Computed values

We ran DFT-LDA on Ti3MoRu3Co (P4mm) and found that its net spin moment is 0.1 Bohr magnetons per atom. When Mn4CoRh7Al4 (P-43m) is calculated with DFT (PBEsol), the net spin moment is 1.0 Bohr magnetons per atom. When α-oxygen (C2/m) (started as C2/m) is calculated with BEEF-vdW, the net spin moment is 1.0 Bohr magnetons per atom. We ran r2SCAN meta-GGA on Fe2Rh3Pt2Ni (Amm2) and found that its net spin moment is 1.2 Bohr magnetons per atom. We ran r2SCAN meta-GGA on Mn2NiIn3 (P4/mmm) and found that its net spin moment is 1.1 Bohr magnetons per atom. When SrMnIn3 (Pm-3m) (-1% uniaxial strain along [001]) is calculated with HSE06 hybrid DFT, the net spin moment is 0.0 Bohr magnetons per atom. We ran v2-sregTM on MnFe3Co2 (Pm) and found that its net spin moment is 2.2 Bohr magnetons per atom. When Mn2Co3Au3 (Pmmm) is calculated with SOGGA11, the net spin moment is 1.5 Bohr magnetons per atom.